DFT results

TaWSe₄ [P6̄m2, #187] / DFT (PBEsol) / mean density of states in a window of roughly ±0.4 eV centred on EF 0.362 states/eV per atom
Fe₅ZnO₈ [F4̄3m, #216] / DFT (PBEsol) (remark: doubtful) / mean density of states in a window of roughly ±0.4 eV centred on EF 0.611 states/eV per atom
Ti₄InAlN₂ [P6̄m2, #187], neutral antisite In on the Ti sublattice (site 1 of 2), calculated in a cell of 32 atoms / DFT (PBE) / mean density of states in a window of roughly ±0.4 eV centred on EF 0.493 states/eV per atom
rock-salt hafnium nitride [Fm3̄m, #225], C atom occupying a N lattice site, substituted fraction x = 1/16 / r2SCAN meta-GGA / mean density of states in a window of roughly ±0.4 eV centred on EF 0.278 states/eV per atom
simple cubic germanium, neutral O at an interstitial site, calculated in a cell of 32 atoms / GFN1-xTB (tight binding) / mean density of states in a window of roughly ±0.4 eV centred on EF 0.508 states/eV per atom
TiNbCN [R3m, #160], Mo atom occupying a Ti lattice site, substituted fraction x = 1/7 / DFT (PBE) / mean density of states in a window of roughly ±0.4 eV centred on EF 0.364 states/eV per atom
bcc niobium, substitutional Zr impurity, substituted fraction x = 1/32 / DFT (PBE) / mean density of states in a window of roughly ±0.4 eV centred on EF 1.407 states/eV per atom
TaNb₃N₄ [Cm, #8], neutral N vacancy (next to 4 Nb and 2 Ta), calculated in a cell of 24 atoms / DFT (PBEsol) / mean density of states in a window of roughly ±0.4 eV centred on EF 0.272 states/eV per atom
LaY3Se4 [Pm-3m], Sr substituting for La, 12.5% Sr / DFT-LDA / mean density of states in a window of roughly ±0.4 eV centred on EF 0.504 states/eV per atom
LiMg₂Pt [R3̄m, #166], Pd atom occupying a Pt lattice site, +2% equibiaxial strain parallel to (111), Pd doping level 12.5% / revPBE / mean density of states in a window of roughly ±0.4 eV centred on EF 0.362 states/eV per atom
CdHgIr₂O₆ [Amm2, #38] / r2SCAN meta-GGA (remark: doubtful) / mean density of states in a window of roughly ±0.4 eV centred on EF 0.542 states/eV per atom
Be₄ReGa [F4̄3m, #216], neutral Ga vacancy, calculated in a cell of 24 atoms / DFT (PBE) / mean density of states in a window of roughly ±0.4 eV centred on EF 0.406 states/eV per atom
TaMoS₂Se₂ [P6̄m2, #187], P atom occupying a S lattice site, ε_biaxial = -3%, strain plane (0001) in the ordered-cell basis, doping level 1/8 / PBE+D3(BJ) (remark: doubtful) / mean density of states in a window of roughly ±0.4 eV centred on EF 0.513 states/eV per atom
Ca₃ZnCu₂O₆ [P2/m, #10] / r2SCAN meta-GGA / mean density of states in a window of roughly ±0.4 eV centred on EF 0.143 states/eV per atom
Ge₃C [P3m1, #156], Ga atom occupying a Ge lattice site (next to 4 Ge), substituted fraction x = 1/27 / GFN1-xTB (tight binding) / mean density of states in a window of roughly ±0.4 eV centred on EF 0.148 states/eV per atom
B20 nickel monosilicide, Ir atom occupying a Ni lattice site, substituted fraction x = 1/16 / optB88-vdW (remark: doubtful: the average over energy may be far from the value at the Fermi level itself, and can even change the other way) / mean density of states in a window of roughly ±0.4 eV centred on EF 0.349 states/eV per atom
Li₄Au₂GaPb [R3m, #160], In atom occupying a Pb lattice site, substituted fraction x = 1/4 / PBE+D3 / mean density of states in a window of roughly ±0.4 eV centred on EF 0.276 states/eV per atom
A15 Mo3Al [Pm-3n] / r2SCAN meta-GGA / mean density of states in a window of roughly ±0.4 eV centred on EF 0.403 states/eV per atom
NbMoB4 [P6/mmm] / DFT (PBE) / mean density of states in a window of roughly ±0.4 eV centred on EF 0.380 states/eV per atom
rock-salt niobium monocarbide, neutral Nb vacancy, calculated in a cell of 54 atoms / r2SCAN meta-GGA / mean density of states in a window of roughly ±0.4 eV centred on EF 0.313 states/eV per atom
Cu₆SbAsSe₈ [Amm2, #38] / DFT (PBE) / mean density of states in a window of roughly ±0.4 eV centred on EF 0.502 states/eV per atom / alloy formation enthalpy from the I4̄2m parent compounds Cu₃SbSe₄ and Cu₃AsSe₄ 1.583 meV atom⁻¹
Nb₄AsP₃ [C2, #5], Si atom occupying a P lattice site (site 1 of 2), dopant: Si, 16.7% / r2SCAN meta-GGA (remark: doubtful: the average over energy may be far from the value at the Fermi level itself, and can even change the other way) / mean density of states in a window of roughly ±0.4 eV centred on EF 0.341 states/eV per atom
SmScCo₄ [F4̄3m, #216] / DFT (PBEsol) (remark: doubtful) / mean density of states in a window of roughly ±0.4 eV centred on EF 1.939 states/eV per atom / spin polarization around the Fermi energy 73.17 % / highest spin magnetic moment among all atomic sites 5.418 Bohr magnetons
alpha-SnO [P4/nmm] / r2SCAN+D3(BJ) / mean density of states in a window of roughly ±0.4 eV centred on EF 0.030 states/eV per atom
Ta₅AuS [F4̄3m, #216], Te atom occupying a S lattice site, substituted fraction x = 1/4 / DFT (PBE) / mean density of states in a window of roughly ±0.4 eV centred on EF 0.581 states/eV per atom
ZrTiN₂ [R3̄m, #166], neutral B at an interstitial site, calculated in a cell of 28 atoms / DFT (PBEsol) / mean density of states in a window of roughly ±0.4 eV centred on EF 0.365 states/eV per atom
AlB2-type VB2 [P6/mmm] / DFT-LDA / mean density of states in a window of roughly ±0.4 eV centred on EF 0.381 states/eV per atom
TlAg₃ [Fm3̄m, #225] / DFT (PBEsol) (remark: doubtful) / mean density of states in a window of roughly ±0.4 eV centred on EF 0.276 states/eV per atom
SnGe3 [P3m1], neutral H interstitial, 36-atom cell / r2SCAN meta-GGA / mean density of states in a window of roughly ±0.4 eV centred on EF 0.128 states/eV per atom
Ag₅HgSn₂ [Pm, #6] / DFT-LDA / mean density of states in a window of roughly ±0.4 eV centred on EF 0.266 states/eV per atom
WS₃ (tungsten trisulfide) [Imma, #74], neutral Li at an interstitial site, calculated in a cell of 32 atoms / DFT (PBE) / mean density of states in a window of roughly ±0.4 eV centred on EF 0.484 states/eV per atom
Ta₅Ge₃ [Fmmm, #69] / DFT (PBEsol) / mean density of states in a window of roughly ±0.4 eV centred on EF 0.380 states/eV per atom